formula; symmetry; system; theory; remark; ²⁹Si a_iso [MHz]; A_dip(²⁹Si) (A∥ = A_iso + 2A_dip) [MHz]
diamond cubic Si; -; Cr in an interstitial position adjacent to Sn on a lattice site, charge +1, spin 5/2, about C2v symmetry, nucleus: Si with 4 Si at 2.35 to 2.42 Å and 1 Cr at 2.74 Å, 2.74 Å from the atom with the most spin; HSE06; the isotropic part lacks core polarization; 2.43; -1.43
4H-SiC; P63mc; Pt on Si's site, 4H polytype, charge +1, spin 1/2, on the hexagonal site of Si, about Cs symmetry, nucleus: Si with 4 C at 1.86 to 1.88 Å, 3.15 Å from the atom with the most spin; PBEsol on HSE06 geometries; the isotropic part lacks core polarization; 5.59; -1.11